DFT results

| compound | symmetry | method | lowest optical phonon at the zone centre (negative if imaginary) [cm⁻¹] |
|---|---|---|---|
| FeMnB8 | P2/m | SevenNet-l3i5 (machine-learned potential) | 61.14 |